Ba3Pt4Bi4(110) surface (Immm) was studied in r2SCAN meta-GGA, where its work function Φ equals 3.58 eV.
Ti3Ni2Zn3 (P4/mmm) was studied in r2SCAN meta-GGA, where its shear modulus of elasticity equals 55 GPa and its Young's modulus E equals 144 GPa.